| Crystal | System | Theory | Remark | Marcus-theory energy barrier to electron capture, initial charge 0 [eV] | Marcus barrier for hole capture in charge state -1 [eV] |
|---|---|---|---|---|---|
| ZB gallium arsenide | substitutional platinum on the gallium site (Pt(Ga)), net spin 1 μB at charge 0 and 0 μB at charge -1 | DD-r2SCAN | the spin is unsure; a lower electronic state was found; such barriers missed their lab check, and real ones can be far lower | 0.29 | 0.53 |